First-principles data

r2SCAN+SOC predicts that Ti5Sb (Cmmm, no. 65) has an electronic density of states near the Fermi level (within about 0.2 eV) of 1.073 states/eV per atom.

MS1 predicts that the (100) face of YPt3P (I4mm, no. 107) (7.9 Å thick film) has an electronic density of states near the Fermi level (within about 0.2 eV) of 0.527 states/eV per atom.

r²SCAN gives the (10-10) face of Sc6RuP2 (P-62m, no. 189) (18.5 Å thick film) an electronic density of states near the Fermi level (within about 0.2 eV) of 0.963 states/eV per atom.

r²SCAN predicts that the (110) surface of MgSc2Ir (P4/mmm) (17.6 Å film) (remark: doubtful) has an electronic density of states near the Fermi level (within about 0.2 eV) of 0.562 states/eV per atom.

PBEsol predicts that the (100) face of RhZn8 (I4/mmm, no. 139) (8.2 Å thick film) (remark: doubtful) has an electronic density of states near the Fermi level (within about 0.2 eV) of 0.326 states/eV per atom.

HISS gives the (010) face of Ta6W5Mo (Immm, no. 71) (13.6 Å thick film) an electronic density of states near the Fermi level (within about 0.2 eV) of 0.634 states/eV per atom.

r²SCAN gives SrMg2AuGa (I4mm, no. 107) an electronic density of states near the Fermi level (within about 0.2 eV) of 0.612 states/eV per atom.

r²SCAN gives the (100) face of NbIr2Cu (I4/mmm, no. 139) (3.9 Å thick film) an electronic density of states near the Fermi level (within about 0.2 eV) of 0.929 states/eV per atom.

PBEsol gives the (101) face of Y5PtZn4 (P4/mmm, no. 123) (3.5 Å thick film) an electronic density of states near the Fermi level (within about 0.2 eV) of 1.587 states/eV per atom.

PBEsol predicts that the (110) face of FeRh5Pt4 (P4/mmm, no. 123) (7.7 Å thick film) (remark: not the ground state) has an electronic density of states near the Fermi level (within about 0.2 eV) of 1.571 states/eV per atom, a near-E_F spin polarization of 2.69 % and a maximum spin magnetic moment on a single atom of 2.973 μB.

r²SCAN gives the (100) face of ZrTiCu (P4/nmm, no. 129) (4.6 Å thick film) an electronic density of states near the Fermi level (within about 0.2 eV) of 1.389 states/eV per atom.

r²SCAN gives the (010) face of Pd5Sn (Cmmm, no. 65) (11.4 Å thick film) an electronic density of states near the Fermi level (within about 0.2 eV) of 0.818 states/eV per atom.

PBEsol predicts that AgCu8 (R-3, no. 148) has an electronic density of states near the Fermi level (within about 0.2 eV) of 0.301 states/eV per atom, an isotropic shear modulus μ (Hill approximation) of 47.05 GPa, an E_VRH of 128.6 GPa, an elastic modulus C11 of 239.4 GPa, an elastic modulus C12 of 125.7 GPa and an elastic modulus C13 of 111.8 GPa.

r2SCAN+D3(BJ) gives a sheet of OsO2Cl2 (I4/mmm) (3 layers) (remark: doubtful) an electronic density of states near the Fermi level (within about 0.2 eV) of 0.579 states/eV per atom, a near-E_F spin polarization of -44.06 % and a maximum spin magnetic moment on a single atom of 0.424 μB.

r²SCAN gives the (001) face of Y2NiSi2 (C2/m, no. 12) (8.8 Å thick film) an electronic density of states near the Fermi level (within about 0.2 eV) of 0.428 states/eV per atom.

HSE06 predicts that the (10-10) surface of HfAgZn (P-62m) (13.4 Å film) has an electronic density of states near the Fermi level (within about 0.2 eV) of 0.624 states/eV per atom.